First-principles data

FeZr4S8 (C2/m, #12) by r2SCAN => volume 20.8 Å³/atom
Ta3VGa2C2 (P3m1, #156) by r2SCAN => volume 13.6 Å³/atom